Crystal; Symmetry; System; Method; (S²σ/τ)_max at T = 300 K [×10¹⁰ W/(m K² s)]; (S²σ/τ)_max at T = 600 K [×10¹⁰ W/(m K² s)]; (S²σ/τ)_max at T = 900 K [×10¹⁰ W/(m K² s)]
CsSbF₆; R-3; electrons as charge carriers; HSE06 + SOC; 3.6; 9.4; 16